Calculated properties

hybrid DFT (HSE06) run on La4Fe2AlGaC2 (I4/mmm) (remark: doubtful: the cell and its end members may not have kept one structure) finished: ΔE_mix vs. P4/mmm La2FeGaC and P4/mmm La2FeAlC = 0.672 meV/atom